According to r2SCAN+rVV10, Ga2TeSeS (space group Cc) has a bulk modulus B0 of 32 GPa.